Within hybrid DFT (HSE06), the (112̄0) face of CsBr (P6₃/mmc, no. 194) (12.4 Å thick film) is found to have an electron affinity χ of 1.15 eV.
The (112̄0) face of CsLuTe₂ (P6₃/mmc, no. 194) (6.6 Å thick film) was studied in PET-OMat-S (machine-learned potential), where its surface energy σ equals 0.34 J m⁻².
Within hybrid DFT (HSE06), the (110) face of RuIr₂NiAl₄ (P4mm, no. 99) (8.4 Å thick film) is found to have a workfunction of 4.90 eV.
The (112̄0) face of CaSb (R3m, no. 160) (7.2 Å thick film) was studied in DFT (r2SCAN), where its average nearest-neighbor distance ⟨dNN⟩ equals 3.018 angstrom, its slab thickness between the outermost nuclei equals 5.343 angstrom and its closest atom–atom distance equals 2.906 angstrom.